Simulation summary

| Crystal | Symmetry | System | Functional | Remark | Result |
|---|---|---|---|---|---|
| rhombohedral KBrI$_6$ | R$\bar{3}$m | - | DFT-PBEsol | - | m$_h$* (harmonic average over directions) 1.610 m_0 |
| monoclinic C$_7$H$_4$Cl$_2$O | P2$_1$ | - | r2SCAN+D3(BJ) | doubtful | m$_h$* (harmonic average over directions) 2.597 m_0 |
| tetragonal Na$_2$PbSiSe$_4$ | I$\bar{4}$2m | - | LAK | - | m$_h$* (harmonic average over directions) 0.447 m_0; median optical transition energy E$_{med}$ 4.885 eV |
| LiGaSe2 | P-4m2 | - | r2SCAN+D4 | doubtful | m$_h$* (harmonic average over directions) 0.519 m_0 |
| cubic KNbO$_3$ | - | under 4 GPa | DFT-PBEsol | doubtful | m$_h$* (harmonic average over directions) 1.423 m_0 |
| LuBiC3N6 | R3 | -1% biaxial strain in the (0001) plane | LAK | doubtful | m$_h$* (harmonic average over directions) 1.994 m_0 |
| orthorhombic Ga$_2$SiSe | Aem2 | - | DFT-r2SCAN | - | m$_h$* (harmonic average over directions) 0.301 m_0; ΔE vs. I$\bar{4}$2d order 24.19 meV/atom |
| BeHg2SSe2 | Imm2 | - | DFT-r2SCAN | doubtful: the gap is so narrow that the bands may be inverted | m$_h$* (harmonic average over directions) 0.097 m_0 |